DFT results

Compound, Symmetry, Case, Theory, Remark, Result
monoclinic Hf4Zr4C7N, "Cm, No. 8", "neutral missing carbon atom (site 3 of 7), 48-site supercell, all Δμ = 0 relative to the elemental phases", BEEF-vdW, doubtful: it includes the strain energy of another functional's geometry, defect formation energy 1.81 eV
RbO8, C2/m, "(100) surface, 14.0 Å film", HSE06, doubtful: it includes the strain energy of another functional's geometry, E_surf 0.01 J m-2